Calculated properties

crystal; system; theory; remark; net Ru growth per cycle (100 °C) [atoms/nm²]; net Ru growth per cycle (200 °C) [atoms/nm²]; net Ru growth per cycle (300 °C) [atoms/nm²]; net Ru growth per cycle (400 °C) [atoms/nm²]
thermal atomic layer deposition of Ru on Ru(10-11) using Ru(EtCp)2 and CH3OH; doses: 10 Pa for 2 s then 100 Pa for 10 s, with 5 s purges; a mean-field microkinetic model on r2SCAN+rVV10//rev-vdW-DF2 (worse than guessing on published processes); "this model missed its lab check; the model has no sink for the precursor's carbon, so any that stays limits growth; no growth of Ru, with solid C favoured; that may be false, as this functional puts deposition too far uphill"; 0.00; 0.00; 0.00; 0.00